DFT results

Task: estimate the hybrid DFT (HSE06) result for monoclinic Sc2TaC2 [C2/c].
Answer: theoretical band gap 0.00 eV

Task: estimate the DFT-PBEsol result for monoclinic ordered In0.2Sc0.2Ga0.2Al0.4N [Cm].
Answer: static dielectric constant 10.9

Q: What does PET-OMat-S (machine-learned potential) give for monoclinic ordered Ga0.25In0.75P0.25As0.75 [Cm]?
A: The volume is 27.3 Å³ per atom.

Q: What does PET-OMat-S (machine-learned potential) give for hexagonal ScRuGa [P-62m]?
A: The elastic constant C44 is 60.06 GPa, the Poisson's ratio (Hill average) is 0.338, the longitudinal speed of sound in a polycrystal is 5.235 km/s, the transverse speed of sound in a polycrystal is 2.590 km/s and the elastic Debye temperature is 339.4 K.

Q: What does DFT (r2SCAN) give for ilmenite-type zinc metagermanate (biaxially strained by +2.4% in the (0001) plane)?
A: The volume is 10.2 Å³ per atom.

Q: What does PBEsol+DMFT give for MoCo [P4/mmm]?
A: The largest lasting moment of a d shell in the paramagnet is 0.162 μB, the largest instantaneous moment of a d shell is 1.748 μB and the mass enhancement of the quasiparticles is 1.333.

Q: What does DFT (r2SCAN) give for orthorhombic CaIr2B2 [Fddd]?
A: The electron-phonon coupling constant λ is 0.191 and the electrons' mean free path at 300 K is 13.32 nm.

Task: estimate the r2SCANh+SOC result for tetragonal Hg3Zn4S7 [I-4m2].
Answer: theoretical smallest direct gap 1.660 eV

Q: What does DFT-PBEsol give for monoclinic BaAg2SiS3Se [Cm]?
A: The hole mass (harmonic mean over directions) is 0.455 m_e.

Task: estimate the DFT (r2SCAN) result for strontium carbide-II [C2/c].
Answer: theoretical smallest direct gap 2.845 eV

Task: estimate the M08-HX result for rhombohedral Mg2Sn3S3Se2 [R-3m].
Answer: theoretical band gap 2.11 eV

Q: What does rMS-RPBEl give for Ta2TiSi2C5 [P3m1] (-4.5% biaxial strain in the (11-20) plane)?
A: The density of states within about 0.2 eV of the Fermi level is 0.228 states/eV per atom.

Task: estimate the LAK result for CaAgYZn [P4mm] (remark: doubtful).
Answer: density of states within about 0.2 eV of the Fermi level 0.563 states/eV per atom

Q: What does DFT (r2SCAN) give for orthorhombic ordered Ge0.75Sn0.25S0.5Se0.5 [Cmmm]?
A: The volume is 22.2 Å³ per atom.

Q: What does HISS give for tetragonal LiLa2AuO2Te2 [P-4m2] (biaxially strained by +0.75% in the (001) plane)?
A: The volume is 21.8 Å³ per atom.

Q: What does DFT-PBEsol give for CaSnS2 [P4/mmm] (+3% biaxial strain in the (001) plane, other dimensions held)?
A: The theoretical band gap is 0.00 eV.